DFT results

r2SCAN+rVV10 gives the (010) surface plane of orthorhombic ZnCu2SiS4 a surface energy of 0.44 J/m².
r2SCAN meta-GGA predicts that the (0001) surface plane of hexagonal GaTa4C3 (space group No. 194) has a surface energy of 2.39 J/m².
r2SCAN+rVV10 predicts that the (21-31) surface plane of alpha-Si3N4 (remark: may be polar) has a surface energy of 3.23 J/m². In the lab, Si3N4 (phase not stated) shows a mean surface energy of 1.8 J/m² (clean powder surface).
r2SCAN meta-GGA predicts that the (11-22) surface plane of hexagonal CuLiGe (space group No. 187) has a surface energy of 0.75 J/m².
r2SCAN meta-GGA predicts that the (101) surface plane of tetragonal Ni4Mn (space group No. 87) has a surface energy of 2.40 J/m².
r2SCAN+rVV10 predicts that the (021) surface plane of monoclinic HfLi2Se3 (space group No. 12) has a surface energy of 0.57 J/m².
r2SCAN meta-GGA gives the (001) surface plane of orthorhombic Fe4O5 (space group No. 63) a surface energy of 1.27 J/m².
r2SCAN meta-GGA predicts that the (10-12) surface plane of trigonal Na4MgS6C6N6 (space group No. 163) (remark: perhaps lowered by a distortion) has a surface energy of 0.29 J/m².
r2SCAN+D4 gives the (010) surface of C4S2F12 (space group P21/c) a surface energy of 0.09 J/m².
r2SCAN+rVV10 predicts that the (130) surface of RaBiO2Br (space group Cmcm) has a surface energy of 0.48 J/m².
r2SCAN meta-GGA predicts that the (31-1) surface plane of monoclinic Sn2Zn2SbP3 (space group No. 5) (remark: may be polar) has a surface energy of 0.73 J/m².
r2SCAN meta-GGA gives the (11-3) surface of Pr2Sm3Sn4 (space group P21/c) a surface energy of 0.98 J/m².
r2SCAN meta-GGA gives the (11-2) surface plane of monoclinic MgCaLiSiN3 (space group No. 12) a surface energy of 1.23 J/m².
r2SCAN meta-GGA gives the (111) surface plane of orthorhombic Sn2ZnSr (space group No. 63) a surface energy of 0.53 J/m².
r2SCAN meta-GGA predicts that the (0001) surface plane of rhombohedral IrY3O6 (space group No. 148) (remark: may be polar) has a surface energy of 1.33 J/m².
r2SCAN meta-GGA gives the (111) surface plane of tetragonal GaZr2 (space group No. 140) a surface energy of 1.92 J/m².
r2SCAN meta-GGA predicts that the (112) surface of Fe3Co4Ge (space group P4/mmm) has a surface energy of 2.34 J/m².
r2SCAN meta-GGA gives the (310) surface of Y4Si3 (space group I-43d) a surface energy of 1.37 J/m².
r2SCAN+rVV10 predicts that the (101) surface plane of monoclinic HI3 (space group No. 14) has a surface energy of 0.10 J/m².
r2SCAN+rVV10 predicts that the (110) surface plane of antiperovskite Mg3SbN has a surface energy of 1.24 J/m².
r2SCAN meta-GGA gives the (01-12) surface of CoV2F9 (space group P-3m1) a surface energy of 0.48 J/m².
r2SCAN meta-GGA predicts that the (001) surface plane of orthorhombic Er2SrS4 (space group No. 62) has a surface energy of 0.71 J/m².
r2SCAN meta-GGA predicts that the (321) surface plane of tetragonal La2BaSe4 (space group No. 122) has a surface energy of 0.58 J/m².
r2SCAN meta-GGA gives the (11-22) surface of Mn2Fe7 (space group P-3m1) a surface energy of 2.24 J/m².